First-principles data

## free-standing (-111) slab of monoclinic (P21/c) HfO2 with 6 cation layers, bare, doped with 1 La for Hf and 1 interstitial H per 44 Å² cell, dopants in the second cation layer
LDA on r2SCAN+rVV10 geometries results
remark: not checked against measurements
dissolution energy of hexagonal La2O3 together with H2O (displaced host cations form monoclinic HfO2): 0.547 eV per La
ΔE_vac(doped) − ΔE_vac(undoped) with ΔE_vac taken as dopant-side face minus far face: 0.61 eV

## unsupported 6-cation-layer (100) slab cleaved from ferroelectric o-ZrO2 (Pca21), polar axis c, 1×2 cell, bare, doped with 1 La for Zr and 1 interstitial H per 51 Å² cell, dopants in the second cation layer
one-shot HSE06 on r2SCAN+rVV10 orbitals and geometries results
remark: not checked against measurements; includes a move of the H to the surface
dissolution energy of hexagonal La2O3 together with H2O (displaced host cations form monoclinic ZrO2): -0.510 eV per La